| Crystal | System | Theory | Remark | Result |
|---|---|---|---|---|
| a-InGaZnO4 at a low density of 4.75 g/cm³ | Zn atom (bonded to 4 O; 3.59 Å from the defect) at two interstitial H from a split H2 (charge 0; as one H on metal and a hydroxyl; the metals nearest to either H are Zn at 1.9 Å, In at 1.9 Å, Ga at 2.4 Å, In at 2.5 Å and Zn at 3.2 Å) | DFT-r2SCAN | not checked against measurements; a learned potential made the glass; with the core hole its sign may differ | initial-state ΔBE(Zn 1s) vs. the Zn mean in the defect-free film -0.09 eV; change in the atom's initial-state Zn 1s binding energy on introducing the defect -0.17 eV |
| amorphous In-Zn-O with In:Zn = 1:5 | Zn atom (bonded to 4 O; 2.50 Å from the defect) at interstitial H (charge +1; as a hydroxyl; nearest metals Zn at 2.4 Å, Zn at 2.4 Å, Zn at 2.5 Å, Zn at 2.6 Å and Zn at 2.7 Å) | DFT-r2SCAN | not checked against measurements; a learned potential made the glass; includes a lasting rearrangement of the glass; without the cell's charged background, about 0.2 eV higher per unit of positive charge; with the core hole its sign may differ | initial-state ΔBE(Zn 1s) vs. the Zn mean in the defect-free film 0.16 eV; change in the atom's initial-state Zn 1s binding energy on introducing the defect 0.01 eV |
| amorphous multicomponent oxide with In, Ga and Zn cations in a mole ratio of 3:2:1 | Zn atom (neighbours O at 1.94, 1.94, 1.99 and 2.12 Å; nearest metal Ga at 3.03 Å), defect-free, melt-quenched sample 3 | DFT-r2SCAN | not checked against measurements; a learned potential made the glass | initial-state ΔBE(Zn 1s) vs. the Zn mean in the defect-free film 0.18 eV |
| amorphous In-Ga-Zn oxide (In:Ga:Zn = 1:4:1) | Zn atom (neighbours O at 1.92, 1.99 and 2.00 Å; H at 1.78 Å; nearest metal In at 2.90 Å; 1.78 Å from the defect) at interstitial H (charge -1; as H on metal; nearest metals Zn at 1.8 Å, In at 1.9 Å, Ga at 2.9 Å, Zn at 2.9 Å and In at 3.1 Å) | DFT-r2SCAN | not checked against measurements; a learned potential made the glass; usually not the lowest form at this charge; without the cell's charged background, about 0.2 eV higher per unit of positive charge; with the core hole its sign may differ | initial-state ΔBE(Zn 1s) vs. the Zn mean in the defect-free film 0.33 eV; change in the atom's initial-state Zn 1s binding energy on introducing the defect 0.05 eV |
| amorphous multicomponent oxide with In, Ga and Zn cations in a mole ratio of 2:1:3 | Zn atom (with a share of the trapped electrons; neighbours O at 1.97, 2.00 and 2.01 Å; nearest metal In at 2.65 Å; 2.88 Å from the defect) at an O vacancy holding one H (charge -1; as H on metal; the missing O was bonded to 1 Ga and 3 Zn; nearest metals Ga at 1.8 Å, Zn at 1.9 Å, Zn at 2.5 Å, Zn at 2.9 Å and Zn at 3.3 Å) | DFT-r2SCAN | not checked against measurements; a learned potential made the glass; it may ionize in a larger cell; metals trap two of the electrons, and in HSE06 such forms are almost never as stable as charge +1; without the cell's charged background, about 0.2 eV higher per unit of positive charge; with the core hole its sign may differ | initial-state ΔBE(Zn 1s) vs. the Zn mean in the defect-free film 0.53 eV; change in the atom's initial-state Zn 1s binding energy on introducing the defect 0.61 eV |
| amorphous Ga-Zn-O with Ga:Zn = 1:5 | Zn atom (bonded to 4 O; 3.25 Å from the defect) at an O vacancy holding one H (charge +1; as H on metal; the missing O was bonded to 1 Ga and 2 Zn; nearest metals Ga at 1.7 Å, Zn at 1.9 Å, Zn at 2.1 Å, Ga at 3.2 Å and Zn at 3.2 Å) | DFT-r2SCAN | not checked against measurements; a learned potential made the glass; without the cell's charged background, about 0.2 eV higher per unit of positive charge; with the core hole its sign may differ | initial-state ΔBE(Zn 1s) vs. the Zn mean in the defect-free film 0.42 eV; change in the atom's initial-state Zn 1s binding energy on introducing the defect 0.13 eV |
| amorphous multicomponent oxide with In, Ga and Zn cations in a mole ratio of 1:3:6 | Zn atom (bonded to 4 O; 3.18 Å from the defect) at an O vacancy (charge +2; the missing O was bonded to 1 Ga and 3 Zn; nearest metals Zn at 2.0 Å, Zn at 2.0 Å, Ga at 2.2 Å, Zn at 2.8 Å and Ga at 3.0 Å) | DFT-r2SCAN | not checked against measurements; a learned potential made the glass; includes a lasting rearrangement of the glass; without the cell's charged background, about 0.2 eV higher per unit of positive charge; with the core hole its sign may differ | initial-state ΔBE(Zn 1s) vs. the Zn mean in the defect-free film -0.07 eV; change in the atom's initial-state Zn 1s binding energy on introducing the defect 0.19 eV |
| amorphous Ga-Zn oxide (Ga:Zn = 1:1) | Zn atom (bonded to 5 O; 2.65 Å from the defect) at an O vacancy with one H 2.2 Å away (charge -1; as H on metal; the missing O was bonded to 1 Ga and 3 Zn; the metals nearest to the vacant site are Ga at 1.5 Å, Zn at 1.7 Å, Zn at 1.8 Å, Zn at 2.0 Å and Ga at 3.3 Å) | DFT-r2SCAN | not checked against measurements; a learned potential made the glass; metals trap two of the electrons; without the cell's charged background, about 0.2 eV higher per unit of positive charge; with the core hole its sign may differ | initial-state ΔBE(Zn 1s) vs. the Zn mean in the defect-free film -0.43 eV; change in the atom's initial-state Zn 1s binding energy on introducing the defect 0.18 eV |
| amorphous In-Zn-O with In:Zn = 1:2 | Zn atom (bonded to 4 O; to 5 O without the defect; 3.35 Å from the defect) at interstitial H (charge -1; as a hydroxyl; nearest metals Zn at 2.5 Å, Zn at 2.7 Å, In at 2.8 Å, Zn at 2.8 Å and In at 3.1 Å) | DFT-r2SCAN | not checked against measurements; a learned potential made the glass; it may ionize in a larger cell; metals trap two of the electrons, and in HSE06 such forms are almost never as stable as charge +1; includes a lasting rearrangement of the glass; without the cell's charged background, about 0.2 eV higher per unit of positive charge; with the core hole its sign may differ | initial-state ΔBE(Zn 1s) vs. the Zn mean in the defect-free film 0.24 eV; change in the atom's initial-state Zn 1s binding energy on introducing the defect 0.08 eV |
| amorphous Ga-Zn oxide (Ga:Zn = 1:2) | Zn atom (neighbours O at 1.96, 2.03, 2.09, 2.19 and 2.42 Å; nearest metal Zn at 2.79 Å), defect-free, quenched sample 7 | DFT-r2SCAN | not checked against measurements; a learned potential made the glass | initial-state ΔBE(Zn 1s) vs. the Zn mean in the defect-free film 0.20 eV |
| amorphous multicomponent oxide with In, Ga and Zn cations in a mole ratio of 3:1:2 | Zn atom (bonded to 4 O; 2.97 Å from the defect) at an O vacancy (charge 0; the missing O was bonded to 3 In and 1 Ga; nearest metals In at 1.5 Å, Ga at 1.8 Å, In at 2.3 Å, In at 2.4 Å and Zn at 3.0 Å) | DFT-r2SCAN | not checked against measurements; a learned potential made the glass; it may ionize in a larger cell; with the core hole its sign may differ | initial-state ΔBE(Zn 1s) vs. the Zn mean in the defect-free film 0.28 eV; change in the atom's initial-state Zn 1s binding energy on introducing the defect 0.13 eV |
| amorphous In-Zn-O with In:Zn = 2:1 | Zn atom (bonded to 4 O; 3.77 Å from the defect) at an O vacancy holding one H (charge +1; as H on metal; the missing O was bonded to 4 In; nearest metals In at 2.1 Å, In at 2.2 Å, In at 2.4 Å, In at 2.8 Å and Zn at 3.7 Å) | DFT-r2SCAN | not checked against measurements; a learned potential made the glass; the structure isn't a minimum in HSE06; without the cell's charged background, about 0.2 eV higher per unit of positive charge; with the core hole its sign may differ | initial-state ΔBE(Zn 1s) vs. the Zn mean in the defect-free film -0.22 eV; change in the atom's initial-state Zn 1s binding energy on introducing the defect -0.03 eV |